* CsSnI₂Br [P4/mmm], (001)-plane biaxial strain: +2.4%: DFT (PBE) average in-plane stress (tensile positive) 0.846 GPa
* Sc4InN5 [C2/m], +1.6% biaxial strain in the (001) plane, other dimensions held: DFT (PBE) average in-plane stress (tensile positive) 6.813 GPa
* cubic BaF2 [Fm-3m], -3% biaxial strain in the (110) plane: DFT (PBE) average in-plane stress (tensile positive) -2.962 GPa
* zinc-blende indium bismuthide, +3% (110) biaxial strain, out-of-plane dimension fixed: DFT (PBEsol) average in-plane stress (tensile positive) 2.161 GPa
* PtAgCuAl [Pmmm], +2% biaxial strain in the (001) plane, other dimensions held: DFT (PBEsol) (remark: doubtful) average in-plane stress (tensile positive) 6.899 GPa
* tetragonal strontium hafnate, (001)-plane biaxial strain: +3%: DFT (PBE) average in-plane stress (tensile positive) 8.097 GPa
* ordered Hf₀.₂₅Ti₀.₇₅O₂ [Cm], -1.5% (100) biaxial strain, out-of-plane dimension fixed: DFT (PBE) average in-plane stress (tensile positive) -6.240 GPa
* cobalt orthosilicate [Fd-3m], (001)-plane biaxial strain: +1.5%: DFT (PBE) (remark: doubtful) average in-plane stress (tensile positive) 4.480 GPa
* Cr₃FeO₆ [R3], (0001)-plane biaxial strain: -2%: DFT (PBE) average in-plane stress (tensile positive) -5.498 GPa
* titanium orthosilicate [C2], +2% (001) biaxial strain, out-of-plane dimension fixed: DFT (PBEsol) average in-plane stress (tensile positive) 4.849 GPa
* Cd₄SbB₃O₁₀ [Cm], (010)-plane biaxial strain: -3%: DFT (PBE) average in-plane stress (tensile positive) -5.078 GPa
* Pb2ZrSnO6 [Amm2], +2% biaxial strain in the (001) plane: DFT (PBEsol) average in-plane stress (tensile positive) 4.767 GPa